Task: estimate the r2SCAN+D4 result for a sheet of In2TeSe (R3m) (3 layers).
Answer: cleavage energy Ecl 0.21 J/m^2

Task: estimate the SevenNet-l3i5 (machine-learned potential) result for Mn6Fe6Ga2AsP (I-42m, No. 121).
Answer: highest phonon frequency at q = 0 for the cell used in the calculation 293.8 cm-1 and mixing energy relative to Mn3Fe3GaAs and Mn3Fe3GaP in the P-4m2 structure 3.117 meV/atom

Q: What does PBEsol+D3(BJ) give for a neutral magnesium-on-zinc antisite defect in MgZnO2 (R-3m, No. 166) (in-plane biaxial strain of +2.4%, (0001) orientation (pseudocubic {111}), 28-atom simulation cell, elemental phases as reference) (remark: doubtful: it includes the strain energy of another functional's geometry)?
A: The energy of formation is -2.94 eV.

Q: What does GGA-PBEsol give for GeSi2 (P-3m1) (under -1.2% of biaxial strain in the (0001) plane ({111} on the underlying cubic axes))?
A: The lattice parameter a is 3.854 Å and the c-axis length is 9.584 Å.

Q: What does GGA-PBEsol give for a (1 0 0) slab of Hf2Pd (I4/mmm, No. 139) (8.2 Å slab)?
A: The specific surface energy is 2.28 J/m^2.

Task: estimate the GGA-PBEsol result for YSc2In2N5 (C2/m, No. 12).
Answer: compression modulus 185 GPa

Q: What does DFT-LDA give for a (1 1 0) slab of AlSb (F-43m, No. 216) (15.2 Å slab)?
A: The avg. NN distance rNN is 2.633 Å, the z_max − z_min of the slab's atomic positions is 13.46 Å and the minimum nearest-neighbour distance is 2.614 Å.

Task: estimate the GGA-PBE result for Co2GeSi (P2_1, No. 4).
Answer: minimum nearest-neighbour distance 2.319 Å

Task: estimate the r²SCAN result for a neutral aluminum vacancy (next to 10 Al and 2 Mo) in MoAl5 (P-1, No. 2) (simulation box of 36 atoms).
Answer: average nearest-neighbor outward relaxation at the defect site -0.061 Å and largest atomic shift in the host crystal 0.222 Å

Q: What does GGA-PBE give for Se3S5 (I4/mmm, No. 139)?
A: The density of states within about 0.4 eV of the Fermi energy is 0.526 states/eV per atom.

Q: What does GGA-PBEsol give for a (1 0 0) slab of CrNbO4 (I-4m2, No. 119) (7.7 Å slab)?
A: The largest single-site spin moment (m_max) is 2.281 μB.

Q: What does GGA-PBEsol give for the (100) surface of GeSiO4 (Pmn21) (5.6 Å film)?
A: The E_vac − E_CBM is 5.15 eV.

Q: What does HSE06@PBE give for a (11-20) slab of PbS (P6_3mc, No. 186) (6.2 Å slab)?
A: The E_vac − E_CBM is 3.71 eV.
As measured, PbS (Fm-3m) has an electron affinity of 4.6 eV (300 K).

Q: What does WC give for a (10-10) slab of CdS (P6_3/mmc, No. 194) (13.2 Å slab) (remark: doubtful: it includes the strain energy of another functional's geometry)?
A: The specific surface energy is 0.55 J/m^2.

Task: estimate the RPBE result for a (1 0 0) slab of HfNi2Si2 (I4/mmm, No. 139) (7.5 Å slab).
Answer: calculated band gap 0.00 eV

Task: estimate the HSE06@PBE result for a (11-20) slab of BaZrS3 (P3m1, No. 156) (8.9 Å slab).
Answer: E_vac − E_CBM 2.26 eV